Relaxed structures from a DFT study of these cases:
- an O vacancy with added S near the interface of orthorhombic Hf0.5Zr0.5O2(100) on amorphous SiO2
- an O vacancy near the interface of orthorhombic Hf0.5Zr0.5O2(100) on amorphous SiO2

They can include metastable forms and reference structures, such as a clean host or a free molecule. Learned potentials proposed many of the starting structures, and made any amorphous part.

A periodic cell (Hf25O173SSi37Zr25, charge +3, net moment 1 μB), relaxed in r2SCAN:
261
Lattice="11.3069 0 0 0.0483 11.343 0 0 0 25.8547" pbc="T T T"
O 11.154 10.287 0.006
O 6.699 1.072 0.121
O 2.827 6.023 0.136
O 4.902 7.672 0.214
O 9.272 1.873 0.261
O 0.287 6.771 0.299
O 7.22 8.842 0.252
O 4.833 4.101 0.378
O 2.41 10.928 0.368
Zr 2.409 1.838 0.908
Zr 9.084 4.112 0.893
Hf 1.054 4.96 0.864
Hf 3.518 9.3 1.024
Zr 11.263 8.611 1.139
Zr 4.612 5.84 1.228
Zr 6.802 10.707 1.232
Hf 5.893 2.77 1.314
Hf 10.444 0.606 1.395
Hf 8.198 7.4 1.371
O 8.773 10.722 1.726
O 4.233 1.586 1.766
O 10.889 3.692 1.798
O 6.557 6.189 1.832
O 1.824 8.448 1.872
O 0.913 1.09 2.445
O 7.669 3.323 2.397
O 2.009 3.415 2.416
O 5.32 10.095 2.409
O 9.892 7.928 2.53
O 3.217 5.592 2.638
O 8.868 5.605 2.565
O 6.48 1.029 2.705
O 4.134 7.939 2.657
O 11.026 10.23 2.665
O 0.687 6.123 2.923
O 5.273 3.998 2.995
O 7.466 8.638 2.987
O 2.995 10.726 3.036
O 9.769 1.616 3.088
Zr 4.592 0.513 3.579
Zr 0.248 2.851 3.561
Zr 7.025 5.11 3.599
Zr 2.39 7.317 3.566
Zr 9.239 9.7 3.672
Hf 5.621 8.588 3.94
Hf 1.238 10.884 3.948
Hf 7.932 1.821 3.963
Hf 3.404 4.072 3.964
Hf 10.28 6.303 3.957
O 3.458 1.97 4.454
O 10.32 4.24 4.505
O 5.795 6.524 4.462
O 1.249 8.794 4.513
O 8.056 11.104 4.505
O 0.494 1.281 5.023
O 7.283 3.555 5.041
O 9.556 8.09 5.032
O 5.033 10.335 5.037
O 2.726 5.805 5.089
O 1.649 3.556 5.212
O 8.441 5.836 5.205
O 10.686 10.378 5.242
O 6.126 1.303 5.28
O 3.927 8.074 5.298
O 9.149 2.017 5.736
O 4.659 4.239 5.69
O 0.149 6.52 5.704
O 6.939 8.818 5.699
O 2.439 11.067 5.754
Zr 2.303 1.802 6.241
Zr 9.111 4.085 6.236
Zr 4.557 6.311 6.234
Zr 0.06 8.62 6.214
Zr 6.815 10.905 6.226
Hf 10.361 0.64 6.537
Hf 8.113 7.423 6.534
Hf 5.852 2.874 6.606
Hf 1.334 5.13 6.601
Hf 3.619 9.664 6.602
O 6.415 6.27 7.113
O 8.659 10.841 7.122
O 4.114 1.763 7.221
O 10.919 3.973 7.203
O 1.888 8.587 7.195
O 0.813 1.113 7.605
O 3.105 5.64 7.644
O 9.846 7.988 7.633
O 7.63 3.427 7.694
O 5.38 10.219 7.681
O 8.795 5.694 7.836
O 11.022 10.206 7.791
O 6.514 1.156 7.91
O 1.937 3.366 7.903
O 4.248 7.952 7.926
O 0.729 6.34 8.313
O 9.777 1.718 8.406
O 5.256 4.002 8.374
O 7.495 8.566 8.402
O 3.061 10.777 8.461
Zr 9.157 9.797 8.802
Zr 0.163 2.857 8.943
Zr 6.954 5.234 8.855
Zr 2.468 7.411 8.882
Zr 4.753 0.61 8.957
Hf 1.167 10.842 9.034
Hf 10.201 6.481 9.133
Hf 7.911 1.961 9.247
Hf 3.412 3.97 9.214
Hf 5.669 8.692 9.226
O 5.83 6.609 9.788
O 1.297 8.852 9.815
O 3.459 1.864 9.931
O 10.494 4.483 9.9
O 8.13 11.268 9.877
O 2.704 5.739 10.143
O 0.714 1.143 10.181
O 9.557 8.227 10.247
O 10.638 10.446 10.313
O 7.349 3.74 10.399
O 8.46 5.99 10.401
O 5.177 10.456 10.372
O 6.175 1.584 10.553
O 1.602 3.494 10.607
O 3.985 8.113 10.671
O 9.277 2.224 10.978
O 4.548 4.09 10.962
O 0.087 6.762 10.998
O 6.859 8.971 11.145
Zr 4.411 6.146 11.422
Zr 11.297 8.809 11.383
Zr 9.076 4.264 11.469
Zr 2.274 1.675 11.568
O 2.002 10.775 11.603
Zr 6.868 11.283 11.617
Hf 10.169 0.55 11.668
Hf 1.088 5.24 11.711
Hf 8.201 7.489 11.783
Hf 5.992 3.292 12.165
Hf 5.081 8.839 12.294
O 6.187 5.513 12.395
O 10.865 3.959 12.505
O 8.58 11.286 12.54
O 2.701 6.097 12.621
S 2.454 9.594 12.55
O 0.362 1.518 12.708
O 9.696 8.291 12.821
O 3.623 1.067 12.936
O 10.934 10.329 12.943
O 8.795 5.835 12.97
O 6.177 1.466 13.092
O 1.961 3.357 13.219
O 7.861 3.627 13.288
O 5.517 10.522 13.328
O 6.93 7.887 13.366
Si 0.351 2.941 13.461
O 4.615 7.194 13.534
O 4.582 3.596 13.607
O 0.634 5.872 13.699
Si 6.094 6.538 13.706
Si 4.935 0.67 13.811
Si 10.14 9.342 13.992
O 2.292 10.063 14.088
Si 8.175 4.956 14.234
Si 2.111 6.226 14.192
Si 3.192 3.635 14.385
O 6.798 5.655 14.845
O 0.087 8.673 14.756
O 11.16 2.848 14.927
O 2.868 5.071 15.027
O 2.387 7.596 14.996
O 9 9.608 15.088
Si 1.599 8.973 15.184
O 4.817 0.855 15.415
O 2.874 2.491 15.471
O 9.157 4.945 15.489
O 0.322 0.396 15.952
Si 11.079 1.891 16.227
Si 4.109 1.978 16.398
O 9.51 1.744 16.543
O 9.53 7.419 16.463
O 5.025 3.316 16.568
Si 9.104 8.984 16.624
O 1.627 9.616 16.646
Si 9.556 5.836 16.813
Si 0.425 10.615 17.144
O 7.484 3.169 17.306
O 10.957 5.185 17.293
O 10.325 9.813 17.311
O 0.575 2.702 17.359
O 7.686 9.149 17.401
Si 8.7 2.27 17.841
Si 6.037 3.678 17.791
O 3.657 1.489 17.868
O 8.6 5.611 18.066
Si 11.144 3.856 18.23
O 6.083 5.239 18.222
O 0.705 0.074 18.492
O 8.137 0.982 18.612
O 9.738 3.175 18.708
Si 7.018 8.939 18.903
O 5.582 2.771 19.045
Si 7.361 5.868 19.046
O 5.403 9.013 19.155
O 7.373 7.439 19.349
Si 4.256 1.896 19.351
O 0.749 4.227 19.475
O 1.26 6.867 19.685
Si 8.415 0.113 19.944
O 0.557 9.367 19.938
O 7.687 10.05 19.857
Si 0.267 10.94 19.973
O 4.689 0.551 20.103
O 10.017 11.184 20.135
O 3.31 2.714 20.394
O 7.519 5.095 20.45
Si 1.188 5.426 20.43
O 3.046 8.719 20.416
Si 1.508 8.23 20.534
Si 4.65 8.78 20.597
O 2.661 5.161 21.006
O 0.974 0.409 21.121
O 7.954 0.992 21.188
O 5.113 4.4 21.192
O 5.167 7.435 21.34
Si 3.606 3.947 21.441
Si 4.683 0.166 21.683
Si 6.608 4.652 21.712
O 0.162 5.529 21.68
O 5.054 9.938 21.661
O 0.979 7.99 22.055
O 3.259 0.42 22.347
O 7.213 3.293 22.313
Si 7.22 1.692 22.404
Si 1.69 0.65 22.532
O 5.737 1.064 22.517
Si 0.397 6.667 22.808
O 6.499 5.801 22.855
Si 5.446 7.032 22.883
O 3.422 3.672 23.037
O 1.406 2.136 23.116
O 4.068 6.694 23.655
O 10.344 6.802 23.661
O 6.139 8.247 23.731
O 1.222 10.926 23.653
O 8.08 1.376 23.751
O 1.564 6.266 23.841
Si 2.518 2.846 24.092
Si 2.79 6.967 24.636
O 3.3 1.726 24.949
Si 7.904 1.897 25.238
Si 10.143 6.452 25.236
O 2.616 8.493 25.159
Si 5.846 8.693 25.231
Si 1.115 11.11 25.231
O 1.859 3.583 25.444
O 10.645 4.791 25.47
O 7.412 3.401 25.608
O 5.175 10.118 25.629
O 0.569 1.236 25.766
O 8.604 5.902 25.801
O 9.64 7.999 25.837

A periodic cell (Hf25O173SSi37Zr25, charge +4, net moment 2 μB), relaxed in r2SCAN:
261
Lattice="11.3069 0 0 0.0483 11.343 0 0 0 25.8547" pbc="T T T"
O 11.159 10.304 0.006
O 6.7 1.091 0.13
O 2.844 6.032 0.132
O 4.916 7.68 0.223
O 9.273 1.894 0.273
O 0.294 6.785 0.303
O 7.229 8.857 0.257
O 4.834 4.11 0.391
O 2.417 10.934 0.364
Hf 1.063 4.968 0.837
Zr 2.419 1.85 0.903
Zr 9.092 4.132 0.887
Hf 3.521 9.299 1.003
Zr 11.262 8.627 1.137
Zr 4.615 5.85 1.233
Zr 6.798 10.719 1.228
Hf 5.9 2.782 1.321
Hf 10.45 0.619 1.39
Hf 8.205 7.414 1.368
O 8.771 10.736 1.731
O 4.237 1.603 1.78
O 10.898 3.713 1.794
O 6.561 6.204 1.841
O 1.826 8.463 1.871
O 0.911 1.108 2.449
O 7.673 3.344 2.408
O 2.017 3.431 2.418
O 5.327 10.115 2.425
O 9.891 7.947 2.535
O 3.218 5.615 2.648
O 8.873 5.624 2.565
O 6.482 1.048 2.715
O 4.129 7.964 2.681
O 11.027 10.244 2.667
O 0.688 6.148 2.94
O 5.275 4.019 3.007
O 7.464 8.644 2.999
O 2.996 10.75 3.047
O 9.771 1.629 3.093
Zr 4.59 0.528 3.581
Zr 0.247 2.868 3.552
Zr 7.031 5.13 3.591
Zr 2.373 7.337 3.563
Zr 9.232 9.72 3.662
Hf 1.24 10.901 3.948
Hf 7.937 1.835 3.962
Hf 3.404 4.089 3.958
Hf 10.277 6.323 3.959
Hf 5.618 8.61 3.951
O 3.465 1.992 4.467
O 10.304 4.257 4.496
O 5.798 6.54 4.486
O 1.242 8.812 4.527
O 8.05 11.118 4.512
O 0.496 1.299 5.033
O 9.548 8.113 5.045
O 7.282 3.574 5.051
O 2.733 5.827 5.107
O 5.029 10.36 5.066
O 1.65 3.574 5.209
O 8.429 5.857 5.215
O 10.673 10.403 5.246
O 6.134 1.325 5.299
O 3.951 8.093 5.362
O 9.142 2.03 5.748
O 4.657 4.265 5.709
O 0.143 6.539 5.717
O 6.934 8.843 5.709
O 2.441 11.084 5.756
Zr 2.303 1.814 6.233
Zr 9.097 4.098 6.222
Zr 4.572 6.318 6.234
Zr 11.335 8.655 6.212
Zr 6.817 10.921 6.23
Hf 10.364 0.653 6.545
Hf 8.097 7.446 6.542
Hf 5.869 2.902 6.604
Hf 1.34 5.147 6.579
Hf 3.636 9.701 6.636
O 10.928 3.978 7.144
O 8.661 10.86 7.13
O 4.125 1.796 7.216
O 6.396 6.296 7.165
O 1.872 8.601 7.193
O 0.803 1.161 7.619
O 7.621 3.467 7.728
O 3.106 5.693 7.696
O 9.829 7.994 7.655
O 5.399 10.274 7.733
O 8.765 5.707 7.839
O 11.034 10.222 7.816
O 6.511 1.216 7.938
O 1.971 3.419 7.918
O 4.202 8.067 8.088
O 0.7 6.306 8.323
O 9.749 1.737 8.418
O 5.253 4.036 8.399
O 7.463 8.6 8.398
O 3.045 10.882 8.404
Zr 2.374 7.452 8.822
Zr 9.138 9.815 8.797
Zr 4.747 0.685 8.915
Zr 0.132 2.916 8.88
Zr 6.97 5.243 8.874
Hf 10.152 6.458 9.147
Hf 1.184 10.929 9.091
Hf 3.434 4.07 9.23
Hf 7.918 1.952 9.295
Hf 5.705 8.78 9.352
O 10.318 4.414 9.785
O 5.767 6.699 9.799
O 3.531 2.025 9.944
O 1.279 8.854 9.854
O 8.05 11.241 9.858
O 0.599 1.291 10.172
O 2.763 5.863 10.283
O 9.535 8.208 10.265
O 10.608 10.513 10.307
O 7.335 3.737 10.424
O 5.031 10.531 10.413
O 8.375 6.035 10.454
O 6.19 1.524 10.645
O 1.633 3.6 10.604
O 4.686 4.291 11.019
O 0.067 6.575 10.966
O 3.917 8.255 11.009
O 9.231 2.222 11.082
O 6.948 8.977 11.132
O 2.216 10.981 11.07
Zr 11.155 8.78 11.286
Zr 4.565 6.311 11.38
Zr 2.247 1.655 11.47
Zr 9.102 4.312 11.46
Hf 10.212 0.59 11.704
Hf 1.352 5.254 11.741
Zr 6.885 11.055 11.678
Hf 8.096 7.551 12.005
Hf 6.038 3.071 12.1
Hf 3.637 9.963 12.061
O 10.976 4.069 12.49
O 6.211 6.355 12.526
O 8.636 11.194 12.526
O 0.453 1.586 12.717
O 3.586 0.832 12.872
O 9.771 8.32 12.914
O 11.085 10.333 12.887
O 8.855 5.791 12.987
O 3.123 6.137 12.981
O 6.19 1.301 13.154
O 7.732 3.674 13.22
S 1.083 7.511 13.201
O 5.316 10.38 13.193
O 1.972 3.578 13.312
Si 0.393 3.011 13.469
O 4.589 3.427 13.498
O 0.536 6.176 13.621
Si 4.918 0.537 13.824
O 7.328 8.078 13.84
O 2.644 9.515 13.793
Si 10.297 9.43 14.02
Si 6.304 6.904 14.113
Si 8.191 4.931 14.231
Si 3.293 3.622 14.41
Si 3.412 6.469 14.618
O 4.832 7.226 14.65
O 11.116 2.853 14.899
O 6.871 5.612 14.89
O 0.285 8.841 14.873
O 9.218 9.748 15.149
O 3.268 5.005 15.242
Si 1.918 9.007 15.17
O 4.744 0.718 15.414
O 2.885 2.433 15.415
O 9.243 4.902 15.435
O 2.428 7.473 15.404
O 0.368 0.43 15.928
Si 11.08 1.902 16.22
Si 4.091 1.895 16.385
O 9.617 7.422 16.373
O 5.066 3.196 16.5
O 1.93 9.825 16.542
O 9.525 1.711 16.567
Si 9.288 9.005 16.639
Si 9.594 5.84 16.756
Si 0.619 10.646 17.105
O 0.583 2.729 17.333
O 7.502 3.159 17.283
O 10.98 5.205 17.289
O 10.587 9.732 17.317
O 7.878 9.184 17.432
Si 6.038 3.637 17.741
O 3.62 1.469 17.86
Si 8.709 2.27 17.853
O 8.574 5.628 17.953
O 6.068 5.212 18.142
Si 11.159 3.876 18.225
O 0.898 0.073 18.472
O 8.107 1.015 18.651
O 9.749 3.197 18.695
Si 7.125 8.953 18.9
O 5.558 2.758 19.002
Si 7.35 5.854 18.962
O 5.505 9.069 19.146
Si 4.237 1.887 19.339
O 7.384 7.419 19.291
O 0.77 4.25 19.463
O 1.321 6.889 19.678
Si 8.495 0.12 19.942
O 7.814 10.027 19.885
Si 0.367 10.966 19.929
O 0.606 9.386 19.959
O 10.119 11.273 19.98
O 4.671 0.543 20.086
O 3.307 2.712 20.389
O 7.516 5.077 20.362
Si 1.219 5.448 20.42
O 3.112 8.752 20.375
Si 1.577 8.252 20.528
Si 4.719 8.812 20.572
O 2.683 5.162 21.008
O 1.032 0.426 21.111
O 8.081 0.942 21.241
O 5.136 4.374 21.17
O 5.206 7.457 21.32
Si 3.626 3.943 21.434
Si 4.716 0.178 21.672
Si 6.639 4.647 21.656
O 0.184 5.564 21.662
O 5.117 9.957 21.654
O 1.069 7.997 22.057
O 7.286 3.299 22.245
O 3.305 0.414 22.375
Si 7.281 1.7 22.38
Si 1.732 0.652 22.53
O 5.784 1.101 22.457
O 6.533 5.799 22.799
Si 0.437 6.687 22.798
Si 5.479 7.031 22.858
O 3.456 3.676 23.034
O 1.442 2.137 23.116
O 4.101 6.692 23.642
O 10.383 6.837 23.656
O 6.167 8.233 23.735
O 1.24 10.935 23.65
O 8.088 1.404 23.763
O 1.587 6.257 23.843
Si 2.549 2.855 24.086
Si 2.82 6.963 24.619
O 3.327 1.743 24.962
O 2.641 8.49 25.148
Si 7.905 1.918 25.246
Si 10.156 6.472 25.224
Si 5.86 8.694 25.226
Si 1.122 11.123 25.225
O 1.872 3.592 25.435
O 10.652 4.806 25.458
O 7.412 3.421 25.62
O 5.185 10.121 25.627
O 0.579 1.249 25.767
O 8.616 5.921 25.797
O 9.648 8.015 25.836

A periodic cell (Hf25O173SSi37Zr25, charge +2), relaxed in r2SCAN:
261
Lattice="11.3069 0 0 0.0483 11.343 0 0 0 25.8547" pbc="T T T"
O 11.145 10.294 0.012
O 6.69 1.087 0.128
O 2.846 6.028 0.112
O 4.915 7.679 0.231
O 9.266 1.884 0.251
O 0.305 6.791 0.286
O 7.229 8.862 0.255
O 4.842 4.122 0.369
O 2.404 10.932 0.358
Zr 2.394 1.847 0.922
Zr 9.083 4.129 0.891
Hf 1.065 4.979 0.87
Hf 3.518 9.309 1.025
Zr 4.606 5.846 1.246
Zr 11.252 8.62 1.151
Zr 6.789 10.718 1.241
Hf 5.883 2.785 1.316
Hf 10.432 0.619 1.399
Hf 8.194 7.41 1.368
O 8.759 10.744 1.724
O 4.221 1.612 1.774
O 10.887 3.705 1.788
O 6.555 6.205 1.83
O 1.821 8.458 1.853
O 0.895 1.103 2.445
O 7.654 3.339 2.395
O 1.994 3.422 2.417
O 5.297 10.105 2.407
O 9.872 7.944 2.532
O 3.167 5.603 2.617
O 8.86 5.62 2.556
O 6.458 1.045 2.712
O 4.11 7.949 2.681
O 11.008 10.245 2.666
O 0.661 6.152 2.917
O 5.253 4.043 2.98
O 7.446 8.657 2.978
O 2.978 10.749 3.025
O 9.752 1.634 3.084
Zr 4.572 0.528 3.591
Zr 0.225 2.867 3.568
Zr 7.02 5.133 3.601
Zr 2.356 7.334 3.576
Zr 9.217 9.72 3.677
Hf 7.917 1.833 3.972
Hf 3.388 4.091 3.961
Hf 10.257 6.324 3.97
Hf 5.606 8.606 3.955
Hf 1.225 10.9 3.955
O 3.452 1.998 4.446
O 10.29 4.261 4.485
O 5.787 6.542 4.466
O 1.22 8.813 4.5
O 8.033 11.12 4.495
O 0.479 1.299 5.023
O 7.263 3.575 5.039
O 9.528 8.114 5.035
O 5.013 10.358 5.045
O 2.716 5.825 5.083
O 1.639 3.571 5.2
O 8.419 5.858 5.207
O 10.664 10.404 5.24
O 6.125 1.323 5.295
O 3.942 8.089 5.352
O 9.13 2.033 5.734
O 4.645 4.268 5.689
O 0.138 6.544 5.693
O 6.92 8.847 5.683
O 2.434 11.088 5.735
Zr 2.289 1.817 6.249
Zr 9.078 4.099 6.243
Zr 11.315 8.66 6.225
Zr 6.798 10.922 6.247
Zr 4.551 6.318 6.253
Hf 10.348 0.658 6.562
Hf 5.845 2.902 6.619
Hf 1.321 5.146 6.584
Hf 8.065 7.452 6.559
Hf 3.618 9.7 6.64
O 10.919 3.976 7.123
O 6.373 6.294 7.143
O 1.862 8.593 7.15
O 8.646 10.862 7.106
O 4.112 1.788 7.183
O 0.797 1.16 7.608
O 9.812 7.995 7.628
O 7.606 3.458 7.714
O 3.083 5.694 7.665
O 5.373 10.276 7.702
O 8.724 5.708 7.824
O 11.013 10.231 7.806
O 6.496 1.219 7.935
O 1.962 3.424 7.909
O 4.178 8.065 8.076
O 0.682 6.308 8.299
O 9.745 1.733 8.4
O 5.226 4.035 8.384
O 7.434 8.616 8.368
O 3.024 10.878 8.393
Zr 2.35 7.449 8.819
Zr 9.106 9.819 8.812
Zr 4.743 0.674 8.932
Zr 0.14 2.918 8.905
Zr 6.942 5.239 8.897
Hf 10.121 6.463 9.14
Hf 1.17 10.908 9.107
Hf 7.92 1.96 9.307
Hf 3.406 4.065 9.272
Hf 5.667 8.783 9.39
O 10.26 4.383 9.717
O 5.78 6.697 9.78
O 1.218 8.854 9.766
O 8.03 11.258 9.829
O 3.521 2.019 9.929
O 0.613 1.283 10.156
O 2.785 5.872 10.242
O 9.481 8.216 10.222
O 10.582 10.536 10.299
O 7.346 3.737 10.419
O 8.349 6.03 10.446
O 5.061 10.557 10.363
O 6.185 1.545 10.644
O 1.625 3.616 10.609
O 11.189 6.501 10.923
O 4.709 4.284 11.01
O 4.042 8.312 10.99
O 9.269 2.251 11.063
O 6.964 8.988 11.121
O 2.187 10.943 11.116
Zr 11.116 8.782 11.292
Zr 9.135 4.335 11.446
Zr 4.553 6.327 11.398
Zr 2.232 1.665 11.465
Hf 10.197 0.589 11.722
Zr 6.826 11.053 11.666
Hf 1.328 5.427 11.785
Hf 8.11 7.558 12.003
Hf 6.035 3.079 12.116
Hf 3.48 9.893 12.271
O 6.231 6.397 12.518
S 1.707 7.771 12.5
O 8.582 11.259 12.489
O 10.986 4.192 12.567
O 0.438 1.664 12.685
O 3.558 0.848 12.869
O 9.82 8.28 12.897
O 11.03 10.361 12.888
O 8.852 5.797 12.982
O 3.418 5.978 13.07
O 6.156 1.289 13.152
O 7.753 3.664 13.212
O 5.279 10.373 13.174
O 1.999 3.63 13.327
O 0.969 6.621 13.428
Si 0.426 3.081 13.462
O 4.623 3.42 13.543
Si 4.879 0.529 13.82
O 7.361 8.083 13.847
Si 10.381 9.355 14.025
Si 6.323 6.917 14.117
O 2.765 9.858 14.145
Si 8.203 4.927 14.213
Si 3.311 3.684 14.424
Si 3.461 6.477 14.666
O 4.895 7.244 14.746
O 0.358 8.85 14.837
O 11.183 2.854 14.9
O 6.894 5.609 14.879
O 9.238 9.685 15.107
O 3.292 5.02 15.34
Si 1.921 9.03 15.259
O 4.733 0.709 15.417
O 2.904 2.471 15.42
O 9.25 4.875 15.429
O 2.508 7.527 15.402
O 0.383 0.4 15.943
Si 11.143 1.894 16.203
Si 4.087 1.89 16.375
O 9.595 7.392 16.397
O 9.579 1.746 16.545
O 5.115 3.143 16.534
Si 9.242 8.98 16.597
Si 9.601 5.808 16.746
O 1.818 9.726 16.724
Si 0.527 10.619 17.144
O 0.643 2.727 17.322
O 10.993 5.189 17.287
O 7.537 3.076 17.38
O 7.807 9.15 17.368
O 10.465 9.748 17.355
Si 6.065 3.561 17.784
O 3.598 1.473 17.861
Si 8.798 2.225 17.875
O 8.593 5.562 17.958
Si 11.21 3.863 18.212
O 6.084 5.137 18.175
O 0.677 0.148 18.491
O 8.307 0.91 18.649
O 9.823 3.164 18.723
Si 7.107 8.915 18.848
O 5.566 2.687 19.047
Si 7.368 5.81 18.956
O 5.495 9.043 19.143
O 7.373 7.382 19.237
Si 4.207 1.861 19.345
O 0.822 4.251 19.451
O 1.361 6.885 19.677
O 7.814 9.963 19.848
O 0.708 9.402 19.889
Si 8.515 0.036 19.988
Si 0.344 10.957 19.975
O 4.582 0.5 20.099
O 10.102 11.12 20.288
O 3.309 2.709 20.41
O 7.539 5.081 20.385
Si 1.247 5.446 20.418
O 3.151 8.72 20.449
Si 1.605 8.249 20.523
Si 4.758 8.799 20.592
O 2.702 5.163 21.03
O 1.086 0.43 21.102
O 7.958 0.903 21.203
O 5.149 4.368 21.183
O 5.27 7.448 21.332
Si 3.638 3.937 21.452
O 0.195 5.567 21.647
Si 4.693 0.159 21.686
Si 6.653 4.641 21.667
O 5.17 9.955 21.659
O 1.014 8.022 22.028
O 7.297 3.285 22.242
O 3.298 0.339 22.433
Si 7.239 1.688 22.376
Si 1.732 0.639 22.549
O 5.724 1.138 22.457
O 6.548 5.779 22.824
Si 0.43 6.698 22.785
Si 5.503 7.02 22.876
O 1.46 2.133 23.118
O 3.465 3.673 23.051
O 4.112 6.691 23.634
O 10.38 6.822 23.65
O 1.192 10.935 23.653
O 8.054 1.377 23.751
O 1.601 6.29 23.809
O 6.183 8.222 23.752
Si 2.553 2.854 24.108
Si 2.829 6.974 24.615
O 3.326 1.74 24.977
O 2.661 8.5 25.135
Si 7.893 1.908 25.238
Si 10.16 6.466 25.227
Si 5.856 8.693 25.239
Si 1.102 11.118 25.234
O 1.866 3.593 25.447
O 10.655 4.809 25.468
O 7.409 3.415 25.601
O 5.181 10.122 25.621
O 0.562 1.246 25.765
O 8.613 5.915 25.788
O 9.646 8.006 25.833
